{"compound": "amorphous InGaZnO4", "system": "Ga atom (bonded to 5 O; 3.69 Å from the defect) at an O vacancy (charge 0; the missing O was bonded to 3 In and 1 Ga; nearest metals In at 1.5 Å, In at 2.1 Å, Ga at 2.5 Å, In at 2.8 Å and Ga at 3.5 Å)", "method": "DFT-r2SCAN", "remark": "such values missed their lab check; a learned potential made the glass", "quadrupole coupling C_Q of ⁷¹Ga [MHz]": -16.5, "field-gradient asymmetry η": 0.12}